Simulation summary

According to HSE06, monoclinic (P21/c) ZrO2 with La on 12.5% of the cation sites and compensating vacancies on 3.12% of the O sites, with the dopants clustered on neighbouring sites (Zr₂₈La₄O₆₂ cell at its equilibrium lattice parameters) (remark: not checked against measurements; a more distorted form of the stress-free monoclinic phase is lower) has a calculated band gap (counting any defect levels) of 5.43 eV.
At the r2SCAN on r2SCAN+rVV10 geometries level, a surface Si atom (bonded to 3 N, and to Cl of the adsorbate; 0.2 Å below the adsorbate-free surface's top heavy atom) beside reacted SiCl4 (split into Cl3Si (on N and Si) and Cl (on Si)) on bare β-Si₃N₄ (0001) surface (coverage = 0.67/nm2) (remark: the surface is metastable, as it has a lower form; other products may be lower) shows a ground-state partial charge on Si from Bader analysis of 3.03 e and a Q_Bader of Si (final state, incl. core-hole charge) of 2.84 e.
According to PBEsol, Ni₂CaAs₂ [I4/mmm] (after r2SCAN structural relaxation) has a G/A (ballistic) across (001) of 0.726 ×10¹⁵ S/m², a G/A (ballistic) across (100) of 0.545 ×10¹⁵ S/m², a G/A (ballistic) across (110) of 0.545 ×10¹⁵ S/m², a G/A (ballistic) across (101) of 0.582 ×10¹⁵ S/m² and a G/A (ballistic) across (111) of 0.566 ×10¹⁵ S/m².
At the LAK + Landauer transport level, Sn_Ru at the Σ5(310)[001] STGB in RuAl (CsCl structure) (GB solute coverage = 3.55 atoms nm⁻²) (remark: the same calculation in r2SCAN missed its lab check on pure metals' clean boundaries; may not be converged) shows a solute contribution to the specific grain boundary resistance of 0.14 fΩ m², an area-specific resistance of 2.71 fΩ m², a 1 − T̄ (T̄ = mean electron transmission probability) of 77.9 % and a Landauer–Büttiker conductance per unit area of 0.2879 ×10¹⁵ S/m².
According to HSE06, the complex formed by Ge substituting for Si and a vacant O site (Ge_{Si}–Va_{O}) in low quartz (SiO₂) (charge +1, spin 1/2, about C1 symmetry, nucleus: Si with 4 O at 1.58 to 1.81 Å, part of the defect, 4.37 Å from the atom with the most spin) (remark: this charge is never the stable one) has an integrated spin magnetization in the atom's Voronoi volume of 0.001 electrons.
At the PBE0-D3(BJ) on r2SCAN+rVV10 geometries level, the reaction Si-N + HF → Si-F + H-N of one molecule with one Si-N bond in amorphous-phase Hf₂Si₂O₅N₂ (at one 1.71 Å bond picked for a low transition state, with the attacked Si bonded to 1 O and 3 N, and the leaving N to 1 Si and 2 Hf at angles of 122° and 130° to the bond) (remark: a learned potential made the glass) shows a calculated Eg(Γ) before the molecule arrives of 4.85 eV.
At the transition-state theory on ωB97M-V//PBE0-D3(BJ) level, the gas-phase reaction GeCl3(NHiPr) → GeCl3(NH2) + propene (remark: not checked against measurements) shows a lg(k∞/s⁻¹) at T = 200 °C of -18.3, a lg(k∞/s⁻¹) at T = 300 °C of -12.7 and a lg(k∞/s⁻¹) at T = 400 °C of -8.8.
At the PBEsol on rescaled r2SCAN geometries level, a free-standing (111) slab, 0.69 nm thick, of Al [Fm3̄m] (3 atomic layers thick, top surface covered by an ordered chlorine overlayer at 7.3 atoms nm⁻²) (remark: not checked against measurements; partly reconstructed from the ideal cut; the adsorbed atoms are so close that they probably repel and overlap) shows an energy of adsorption per chlorine atom from 1/2 Cl₂, negative when bound, neglecting zero-point vibrations of -1.62 eV.
At the HSE06 on r2SCAN geometries level, an In atom (bonded to 5 O; 3.51 Å from the defect) at an O vacancy holding one H (charge +1; as H on metal; the missing O was bonded to 3 In and 1 Zn; nearest metals In at 1.9 Å, In at 2.5 Å, In at 2.5 Å, Zn at 2.6 Å and In at 3.3 Å) in amorphous In-Ga-Zn-O (In:Ga:Zn = 5:1:3) (remark: such values missed their lab check, which had only other elements; a learned potential made the glass; includes a lasting rearrangement of the glass) shows a ¹¹⁵In nuclear quadrupole coupling constant (C_Q) of -204 MHz.
According to transition-state theory on RPBE//r2SCAN+rVV10, the etch step PF3(g) → F (on 1 Si) + PF2 (on 1 Si) (PF3 breaking its P-F bond) on bare Si(100), with buckled dimers (p(2×2)) (1.18 nm² cell) (remark: not checked against measurements; a higher saddle may lie on the way) has a log10(r/s⁻¹) for barrier crossing per vacant site from the gas at 1 Torr and 250 °C of -2.3, a log10(r/s⁻¹) for barrier crossing per vacant site from the gas at 1 Torr and 600 °C of -0.5, a log10 of the elementary-step rate constant in s⁻¹ from the adsorbed state at T = 25 °C of 3.5 and a log10 of the elementary-step rate constant in s⁻¹ from the adsorbed state at T = 250 °C of 7.6.
According to HSE06 on r2SCAN geometries, an O atom (bonded to 2 In, 1 Ga and 1 Zn; 3.51 Å from the defect) at interstitial H (charge -1; as a hydroxyl; nearest metals Ga at 2.6 Å, Zn at 2.6 Å, Zn at 2.8 Å, In at 2.9 Å and In at 3.1 Å) in InGaZnO₄ with an amorphous structure (remark: such values missed their lab check; a learned potential made the glass; metals trap two of the electrons, and in HSE06 such forms are almost never as stable as charge +1) has a ¹⁷O NMR quadrupolar coupling parameter C_Q of -1.81 MHz.
According to r2SCAN with HSE06 band edges, Hf on Sr's site in cubic SrTiO3 [Pm-3m] (remark: a further charge may be stable) has a highest stable charge q of 2 e and a lowest thermodynamically stable charge state of 0.00 e.
According to r2SCAN + a Boltzmann size-effect model, MgCuAl₂ [Cmcm] ((101)-oriented single crystal, current in the (101) plane at 90° to [101̄], completely diffuse boundary scattering at the surfaces) (remark: not checked against measurements; its bulk resistivity comes from a calculation that missed its lab check) has a line resistivity at 295 K (5 nm CD, aspect ratio 1) of 35.9 μΩ-cm, a line resistivity at 295 K (10 nm CD, aspect ratio 1) of 23.1 μΩ-cm and a line resistivity at 295 K (20 nm CD, aspect ratio 1) of 16.0 μΩ-cm.
According to LAK on r2SCAN geometries, an O atom (neighbours Ga at 1.83 Å (which has 4 O), Ga at 1.94 Å (5 O), Zn at 2.05 Å (5 O); H at 2.29 Å; 2.29 Å from the defect) at interstitial H (charge 0; as H on metal; nearest metals Zn at 1.7 Å, Ga at 1.9 Å, Ga at 2.7 Å, Zn at 2.9 Å and Ga at 2.9 Å) in amorphous Ga-Zn oxide (Ga:Zn = 1:2) (remark: a learned potential made the glass; the structure isn't a minimum in HSE06; this form is never the stable one in HSE06) has a ¹⁷O a_iso of -34.2 MHz, a ¹⁷O hyperfine coupling Axx (smallest-magnitude principal value) of -14.1 MHz, a principal value of A(¹⁷O) with the second-largest magnitude of -14.5 MHz and a largest-magnitude ¹⁷O A-tensor principal component of -74.0 MHz.
According to r2SCAN + defect scattering theory, Ar substituting for Si (Ar_{Si}) in CoSi [P2₁3] (remark: not checked against measurements; only the initial slope, as a whole at.% may add far less; it's magnetic in only some functionals) has a residual resistivity increase per at.% of defects, dilute limit of 1560 μΩ cm per at.%.
According to harmonic transition-state theory on optB88-vdW//rev-vdW-DF2, *SiHBr → *SiBr + *H on t-MoSi₂(112) (tetragonal phase, Si-terminated) (remark: the same calculation in rev-vdW-DF2 missed its lab check on barriers; the barrier may be too low, as DFT didn't follow the whole path) has a base-10 logarithm of the forward reaction rate constant in s⁻¹ at 200 °C of 6.5, a base-10 logarithm of the forward reaction rate constant in s⁻¹ at 300 °C of 7.6 and a base-10 logarithm of the forward reaction rate constant in s⁻¹ at 400 °C of 8.4.
According to PBEsol ΔSCF on r2SCAN+rVV10 geometries, a surface Hf atom (bonded to 6 O; 1.1 Å below the surface's top heavy atom; one of 4 alike) of pristine monoclinic HfO₂(001) (remark: its lab check passed, but had no case like this; the surface is metastable, as it has a lower form; its calibration, in a metal, may not carry over; less sure for a transition metal in a compound) has a Hf 4f7/2 binding energy (referenced to the vacuum level, calibrated to one measured line) of 21.64 eV.
At the rev-vdW-DF2 level, CCHCCHO adsorbed on Ru(10-15) shows an adsorbate net charge from Bader charge analysis of -1.21 e, a change in work function due to adsorption of one adsorbate per 1.35 nm² of -0.14 eV and a top harmonic vibrational frequency of the adsorbed species of 2986 1/cm.
According to ωB97X-D3(BJ), gaseous NbCl5(AsH3) (name: (arsine)pentachloroniobium) has a zero-point energy of 0.880 eV.
According to r2SCAN+rVV10, the reaction Si-O + H2O → Si-OH + H-O of one molecule with one Si-O bond in amorphous SiOCN with 11 at.% H (Si₄₀O₄₀N₁₈C₁₀H₁₄ model) (at the bond with the most stable TS found) (remark: barely checked against measurements; the glass is a bond-switching model; probably about 0.2 eV too low, to judge by coupled cluster on molecules) has an activation energy relative to the molecule's lowest-energy state next to the bond of 0.88 eV.
According to HSE06 on r2SCAN geometries, a Ga atom (bonded to 4 O; 3.99 Å from the defect) at interstitial H (charge -1; as a hydroxyl; nearest metals Zn at 2.4 Å, Zn at 2.5 Å, In at 2.6 Å, In at 2.6 Å and In at 2.7 Å) in amorphous In-Ga-Zn-O (In:Ga:Zn = 2:1:3) (remark: such values missed their lab check; a learned potential made the glass; metals trap two of the electrons, and in HSE06 such forms are almost never as stable as charge +1; includes a lasting rearrangement of the glass) has a quadrupole interaction constant C_Q of the ⁷¹Ga nucleus of -14.5 MHz.
According to HSE06-D3(BJ)//r2SCAN+rVV10, the reaction N-H* + Hf(MeCp)2Me2 → N-Hf(MeCp)Me2* + MeCpH (Hf(MeCp)2Me2 = dimethylbis(methylcyclopentadienyl)hafnium) on AlN(0001) with a mixed 3:1 NH₂:NH₃ termination, one group on every top Al atom (surface cell area 1.00 nm²) (remark: not checked against measurements; the polar slab has an unscreened field) has a ΔE, separated reactants → adsorbed products of -0.58 eV, a ΔE_rxn (separated reactants → separated products) of -0.05 eV and an E_des of the gaseous product of 0.53 eV.
According to PBEsol, diffusion of the Co vacancy along the Σ9 (221)[1-10] symmetric tilt grain boundary in fluorite CoSi2 (remark: not checked against measurements) has a segregation energy relative to the same defect in bulk CoSi₂ (negative = favourable) of -0.80 eV.
According to transition-state theory on rev-vdW-DF2//r2SCAN+rVV10, the reaction Hf(OtBu)4 → C16H35HfO4* + H* (by C-H scission; Hf(OtBu)4 = tetrakis(tert-butoxo)hafnium) at a full inhibitor layer of butylphosphonic acid (bound by BuPO3H2 → PC4H10O3* + ½ H2; 5.4 per nm²), less one molecule per cell, on clean (110) surface of tungsten (1.48 nm² periodic slab, gas held at 10 Pa) (remark: not checked against measurements; from a constrained structure, not a true saddle; the final products' energy is unknown; the reference layer relaxed to a lower form; with estimated vibrations) has a log10 of the net turnover frequency in s⁻¹ at 150 °C, neglecting competing reactions of -57.6, a log10 of the net turnover frequency in s⁻¹ at 250 °C, neglecting competing reactions of -48.0 and a log10 of the net turnover frequency in s⁻¹ at 350 °C, neglecting competing reactions of -41.5.